Calculated properties

ScZnGe in P63/mmc, hexagonal by r²SCAN -> plasma energy 2.5 eV, root mean square Fermi speed 0.50 ×10⁶ m/s, states of both spins at Fermi level 0.17 per eV per atom, electron phonon coupling lambda 0.17, transport electron phonon coupling 0.17, phonon energy below which half of the transport coupling lies 19 meV